First-principles data

tetragonal potassium aluminium tetrafluoride [P4/mbm] was studied in PBE, where its density equals 2.85 g/cm³, its energy above competing phases equals 14 meV/atom and its cohesive energy equals 4.83 eV/atom.
SnLiTe2 [I41/amd] was studied in r²SCAN, where its density equals 5.68 g/cm³, its energy above competing phases equals 35 meV/atom, its cohesive energy equals 2.89 eV/atom and its states at Fermi level equals 0.30 per eV per atom.
Within r²SCAN, CdCu2Mg4Gd [Immm] is found to have a largest atomic moment of 7.18 μB, a magnetisation of 0.00 T, a size of the spin polarisation at Fermi level of 0.0 % and a lead of parallel spins over the best other order of -10.2 meV per magnetic atom.
Ag3AsS3 [R3c] was studied in r²SCAN, where its net moment equals 0.00 μB/atom.
Within r²SCAN, Co2OCl2 [Fddd] is found to have a net moment of 0.00 μB/atom.
Within HSE06, Tm2Pb2Te3S2 [R-3m] (remark: 4f levels left out) is found to have a computed least direct gap of 1.71 eV.
Within HSE06, TmNdS3 [P21/m] (remark: 4f levels left out) is found to have a computed band gap of 1.34 eV.
Within r2SCAN+rVV10, Au2RbBr5Cl2 [C2/c] (nonmagnetic calculation) is found to have a density of 5.26 g/cm³ and a cohesive energy of 2.50 eV/atom.